| compound | space group | system | functional | remark | result |
|---|---|---|---|---|---|
| β-gallium oxide | C2/m | C_{O}-S_{O} associate, charge +1, spin 1/2, on the O site with 3 Ga at a mean 1.91 Å and the O site with 3 Ga at a mean 1.91 Å, about C1 symmetry, nucleus: Ga with 3 O at 1.82 to 1.88 Å and 1 C at 1.94 Å, 1.94 Å from the atom with the most spin | HSE | this charge is never the stable one; the isotropic part lacks core polarization | gallium-69 hyperfine parameter along the principal axis of weakest coupling -32.7 MHz; ⁶⁹Ga principal hyperfine coupling constant (second largest in magnitude) -52.6 MHz; ⁶⁹Ga A-tensor eigenvalue of largest magnitude -55.2 MHz |
| ordered ZnSe0.25S0.75 | P-43m | As_{i}, an ordered alloy | DD-RSH-CAM | a lower state may be missing; this method missed its lab check | transition level ε(+/0) measured from the VBM 1.85 eV; transition level ε(+/0) measured down from the CBM 1.85 eV; transition level ε(0/−) measured from the VBM 2.49 eV; transition level ε(0/−) measured down from the CBM 1.22 eV |
| ZrO2(001) (monoclinic, clean surface) | - | ordered monolayer of the amine C4H11N (R-NH2 → RNH2*, R = butyl), 3.73 molecules per nm², 1 per cell | rev-vdW-DF2 | this kind of calculation missed its lab check; such tilts were far too large | cant angle of the chains from the surface normal 62 degrees |
| ruthenium aluminide (RuAl) | Pm-3m | free-standing 1.83 nm diameter [110] nanowire, 84 atoms per repeat, as Al42Ru42 | RPBE on rescaled r²SCAN geometries | this method missed its lab check on elements' work functions | electron work function 4.22 eV |
| indium gallium oxide (amorphous, 1 In per 2 Ga) | - | Ga atom (neighbours O at 1.79, 1.83, 1.84 and 1.89 Å; nearest metal Ga at 2.96 Å), defect-free, quenched sample 7 | LAK ΔSCF on r²SCAN geometries | not checked against measurements; a learned potential made the glass | Ga 2p XPS binding energy shift vs. the mean over Ga atoms in the defect-free film -0.36 eV |
| Si vacancy with added 2 H near the interface of pseudomorphic Si0.75Ge0.25 on Si(001) | - | 3.4 Å into the Si0.75Ge0.25 from interface 1 | r²SCAN | one site in one model; not checked against measurements | binding energy (positive if bound) relative to 2 separate atoms of interstitial H 8.3 Å into the Si0.75Ge0.25 (Fermi level at mid-gap of Si0.75Ge0.25) 4.14 eV; binding energy (positive if bound) relative to 2 separate atoms of interstitial H 8.3 Å into the Si0.75Ge0.25 (Fermi level at the CBM of Si0.75Ge0.25) 3.09 eV |
| gaseous TaCl4Br | - | name: bromotetrachlorotantalum | binary-encounter-Bethe (BEB) theory on G0W0 levels//ωB97X-D3(BJ) | not checked against measurements | kiz (Maxwellian, Te = 2 eV) 4.1e-16 m³/s; kiz (Maxwellian, Te = 3 eV) 4.1e-15 m³/s; kiz (Maxwellian, Te = 5 eV) 3e-14 m³/s; kiz (Maxwellian, Te = 10 eV) 1.6e-13 m³/s |
| TiO2(001) (anatase, initially bare) after HBr adsorption to a surface coverage of 3.1 per square nanometer | - | 1.28 nm² cell | HSE06//r²SCAN+rVV10 | a rebuilt layer, which a real surface needn't reach; the starting surface has a lower form | HOMO level of the slab's upper half relative to vacuum -8.21 eV; CBM of the slab's upper half vs. vacuum -5.26 eV |
| C-type scandium oxide | - | N_{O}-V_{O} associate, charge -1, C1 symmetry, local vibrational mode: the only one | RPBE at r²SCAN's lattice | its lab check passed, but had no case like this; may lie within the host's longitudinal optical band | ν_harm 712 cm-1 |
| bare Co(0001) slab | - | Cl atom (in Cl3Ti; bonded to Ti, and to Co of the surface; one of 3 alike) of the adsorbed product of the step TiCl4 → TiCl3* + Cl*, coverage 1.19 per nm² | r²SCAN ΔSCF on r²SCAN+rVV10 geometries | its lab check passed, but had no case like this; the product may have lower forms | Cl 2p3/2 BE (vs. EF, one-point calibration to experiment) 198.72 eV |
| oxygen vacancy in amorphous In–Ga–Zn–O (In:Ga:Zn = 2:3:1) | - | 174-atom sample no. 8 | HSE06 (relaxed in HSE06) + transition-state theory with r²SCAN prefactors | a learned potential made the glass; not checked against measurements; corrected for the glass's own relaxation | diffusion activation energy of the defect (charge state +2, 100–400 °C) 1.05 eV; log10 of the diffusion prefactor in cm²/s (charge +2, 100 to 400 °C) -2.0 |
| fluorite calcium fluoride | - | Pt_{i} | DD-RSH-CAM | a lower state may be missing; the guest may have taken a host atom's site; spin-orbit coupling matters here, and is left out; less sure for a partly filled d or f shell; the carriers may be the host's own; a charge may not be stable; the host's gap may be too wide; this method missed its lab check | transition level ε(4+/3+) measured from the VBM 4.72 eV; transition level ε(4+/3+) measured down from the CBM 8.62 eV |
| transfer of CH3 from adsorbed Si(CH3)3(OC(CH3)(CHC(CH3)(O))) to the Cu(111) surface to leave adsorbed Si(CH3)2(OC(CH3)(CHC(CH3)(O))) | - | - | RPBE//rev-vdW-DF2 | the reactant is unbound in this method, so this means little | barrier height from the adsorbed reactant to the transition state 2.37 eV |
| ordered AlSb0.125As0.875 | F-43m | Zr_{Al}, an ordered alloy, on the 16e site with 4 As neighbours at a mean 2.48 Å, in the growth that favours it most, with chemical potentials relative to the elements of -1.6 eV for Zr and -0.17 eV for Al | r²SCAN with HSE06 band edges | not checked against measurements | ΔEf(q = +1) with the Fermi energy at the VBM 1.11 eV; ΔEf(q = -1) with the Fermi energy at the VBM 4.30 eV; ΔHf (EF = E_VBM + Eg/2) 1.93 eV |
| OH-terminated α-cristobalite SiO2(101) with 4.9 single Si-OH groups per nm² | - | band of the bend of CH bonded to two C and Hf (mixed with the C-C stretch of CH bonded to two C and Hf; the 4th highest in wavenumber of 6 such; 4 modes per cell) at the reacting site before the step O-Hf(C5H5)2Cl* + H2O → O-Hf(C5H5)2(OH)* + HCl (earlier: HfCp2Cl2 binds at O-H and loses Cl as HCl), 1.6 nm² cell | r²SCAN+rVV10 | such values missed their lab check in r2SCAN+rVV10 | mean harmonic wavenumber weighted by IR intensity 1038 cm-1; harmonic frequency with H replaced by D 789 cm-1 |
| w-aluminum nitride | - | Ta_{Al}, charge +1, 1 unpaired electron | r²SCAN | - | separation between the tantalum atom and each of its 2 nearest nitrogen atoms 1.97 Å; Ta–N distance (3rd nearest N atom) 2.03 Å; separation between tantalum and its 4th closest neighboring nitrogen atom 2.08 Å |
| product complex of the gas-phase protolysis Nb((CH3)3CN)(N(CH3)2)3 + HI → Nb((CH3)3CN)(N(CH3)2)2I + HN(CH3)2 | - | singlet | PW6B95-D3(BJ)//ωB97X-D3(BJ) | not checked against measurements | enthalpy minus the summed enthalpies of the isolated reactants, all at 298 K -158.5 kJ/mol |
| germanium-doped InAlP2 (P-4m2) with [Ge_Al] = 1.4×10²¹ cm⁻³ (12.5% of that sublattice) | - | ordered alloy, periodic array of neutral dopants, at the undoped r2SCAN lattice, no spin-orbit coupling | r²SCAN | not checked against measurements | calculated energy gap of the pure host crystal 1.920 eV |
| (110) surface of germanium with every outermost atom terminated by a single hydrogen atom | - | etch step (*Ge)(*GeH)2Ge• + NF3(g) → (*Ge)(*GeH)2GeF + NF2(g) (the dangling bond taking F from NF3), 1.36 nm² cell | r²SCAN+rVV10 | not checked against measurements | energy of adsorption before reaction (negative = favourable) -0.15 eV; overall reaction energy (isolated reactants to isolated products) -2.32 eV; E(adsorbed products) − E(separated reactants) -2.47 eV; energy required to desorb the volatile reaction product 0.15 eV |
| LaAlO3 glass | - | reaction Al-O + NH3 → Al-NH2 + H-O of one molecule with one Al-O bond, at one 1.78 Å bond picked for a low transition state, with the attacked Al bonded to 4 O, and the leaving O to 2 Al and 2 La at angles of 99°, 109° and 136° to the bond | r²SCAN on r²SCAN+rVV10 geometries | not checked against measurements; a learned potential made the glass; other bonds change too; the search is unsure in glasses with a metal; includes a lasting rearrangement of the glass | reactant complex energy with respect to the isolated molecule and the empty glass 0.45 eV |
| titanium disilicide (TiSi2) | Cmcm | vacancy-mediated Sn diffusion, on Si's site, paired with a vacancy of Si, axes a < c < b | PBEsol on r²SCAN geometries | not checked against measurements; activation energies built on it missed their lab check | migration barrier Em (∥ [100]) 0.81 eV; upper bound on the migration barrier within the (010) plane 0.83 eV; Em (3D), upper bound 2.36 eV; highest transition-state energy among the impurity hops, referenced to the ground-state impurity–vacancy complex 0.36 eV |
| amorphous In-Ga-Zn-O (In:Ga:Zn = 4:1:1) | - | Zn atom (bonded to 4 O at 1.86 to 2.06 Å), defect-free, quenched sample 7 | LAK on r²SCAN geometries | such values missed their lab check; a learned potential made the glass | ⁶⁷Zn quadrupole coupling constant (C_Q) -23.3 MHz |
| zinc-blende CdTe | F-43m | Pb on Cd's site, charge 0, atom: Te with 3 Cd at 2.83 Å and 1 Pb at 3.10 Å, 3.1 Å from the defect | PBEsol ΔSCF on r²SCAN geometries | such values missed their lab check, which had only other elements | Te 3d binding energy shift with respect to the pristine bulk -0.22 eV |
| the aqueous cleavage of the Si-Cl bond of Si(SiH3)3-Cl (a cluster model of silicon after a halogen's etch) by HF2⁻ | - | no further explicit waters, etchant at 1 mol/L, associative path | r²SCAN-D4/SMD//B3LYP-D4 | this method missed its lab check; the change with temperature is unreliable; rough, as its top isn't a saddle; with so few waters the barrier may be far off | log₁₀(k_TST/s⁻¹) per bond (80 °C, [etchant] = 1 M) 8.4 |
| Si-Si bond of SiF2-Si on an edge of an H-terminated ten-atom silicon cluster (a (100) surface model), oxidized by H2O2 in the presence of NH3 in water | - | 3 further explicit waters, etchant at 1 mol/L, its parts already together, multistep oxidation | ωB97M-V/SMD//B3LYP-D4 | this method missed its lab check | gas-phase electronic contribution to the activation free energy at 25 °C 5.6 kJ/mol; ΔΔG‡_solv (continuum model, 25 °C) -34.1 kJ/mol; contribution of the zero-point energy change to the free energy of activation at 25 °C -5.3 kJ/mol; thermal enthalpy contribution to the Gibbs free energy of activation at 25 °C -3.1 kJ/mol; ΔG‡ − ΔH‡ at 25 °C (entropic term, −TΔS‡) 66.6 kJ/mol |
| cubic yttrium oxide | - | Al_{Y}-Si_{Y} associate, charge 0, spin 1/2, on the Y site with 6 O at a mean 2.28 Å and the Y site with 6 O at a mean 2.28 Å, about C1 symmetry, nucleus: Al with 5 O at 1.84 to 2.08 Å, part of the defect, 5.55 Å from the atom with the most spin | HSE | this charge is never the stable one; the sign means little, as η is near 1 | quadrupole coupling constant CQ(²⁷Al) -8.94 MHz; asymmetry parameter η 0.91 |
| an isolated pair of neutral Re and Os atoms | - | lowest electronic state found, relative to the separate atoms | scalar-relativistic CCSD(T) | not checked against measurements; lacks spin-orbit coupling, which matters here; less sure, as one determinant describes the pair poorly | interaction potential at an internuclear distance of 1.8 Å -0.117 eV; interaction potential at an internuclear distance of 2 Å -2.400 eV |
| reaction Rh(C2H4)2(acac)(g) + 16 H2O(g) → Rh(s) + 9 CO2(g) + 47/2 H2(g) | - | acac: acetylacetonate | rev-vdW-DF2 | this method missed its lab check, putting depositions too far uphill | reaction energy without zero-point or thermal corrections 7.76 eV; ΔG_rxn (200 °C, each gas at 1 bar) -4.47 eV; ΔG_rxn (300 °C, each gas at 1 bar) -6.15 eV; ΔG_rxn (400 °C, each gas at 1 bar) -7.88 eV |
| Al3Ir | P6_3/mmc | free-standing 0.85 nm diameter [2-1-10] nanowire, 16 atoms per repeat, as Al12Ir4, 300 K, current along the wire | PBEsol on rescaled r²SCAN geometries | not checked against measurements; partly reconstructed from the ideal cut | ballistic conductance 3.17 G₀; ballistic conductance normalised to cross-sectional area 0.429 ×10¹⁵ S/m²; ballistic G/A as a fraction of the bulk value 1.60; conductivity relative to bulk at the same constant relaxation time 1.84 |
| hydrogen-passivated Si0.5Ge0.5(100)-2×1 surface with a single H bonded to every dimer atom | - | etch step (*Ge)(*GeH)(*Si)Si(OH) + H2O(g) + H2O(g) → (*Ge)(*Si)Si(OH)2 + *GeH2 + H2O(g) (H2O breaking the Si-Ge dimer bond, with a second H2O as the proton's relay), at the Si that starts bonded to O at 1.66, Si at 2.36, Ge at 2.40 and Ge at 2.46 Å, whose 2.46 Å bond breaks, 1.22 nm² cell | r²SCAN+rVV10 | this method missed its lab check on barriers; one random arrangement of the alloy; the saddle may be that of another motion | forward barrier from the adsorbed state 0.95 eV; ΔE‡ measured from the separated reactants 0.02 eV; backward barrier from the surface-bound products 1.31 eV |
| the gas-phase abstraction Pt(MeCp)(CH3)3 + F → Pt(cyclo[C(CH2)CHCHCHCH])(CH3)3 + HF | - | - | ωB97M-V//ωB97X-D3(BJ) | this method missed its lab check on transition metals' reaction enthalpies | ΔH_rxn at 298 K -173.6 kJ/mol; reaction Gibbs free energy (T = 100 °C, p = 1 bar) -180.3 kJ/mol; reaction Gibbs free energy (T = 200 °C, p = 1 bar) -182.8 kJ/mol; reaction Gibbs free energy (T = 300 °C, p = 1 bar) -185.5 kJ/mol; reaction Gibbs free energy (T = 400 °C, p = 1 bar) -188.4 kJ/mol |
| amorphous In-Ga-Zn-O (In:Ga:Zn = 2:1:2) | - | H atom (neighbours In at 1.80 Å (which has 5 O), In at 1.96 Å (5 O); nearest O at 2.47 and 2.48 Å) at an O vacancy with one H 3.5 Å away (charge -1; as H on metal; the missing O was bonded to 2 In and 1 Zn; the metals nearest to the vacant site are In at 1.6 Å, Zn at 1.7 Å, Zn at 1.8 Å, In at 3.6 Å and Zn at 4.0 Å) | HSE06 on r²SCAN geometries | such values missed their lab check, which had only other elements; a learned potential made the glass; metals trap two of the electrons, and in HSE06 such forms are almost never as stable as charge +1 | nuclear quadrupole coupling constant C_Q of ²H 0.079 MHz; electric field gradient asymmetry parameter 0.03 |